[PBEsol] SnYBa2O6 (space group Fm-3m, #225), C_O, C doping level: 4.17%: average distance from the dopant site to its 2 nearest neighbors = 1.273 Å, per-atom volume change ΔV/V0 = 2.446 %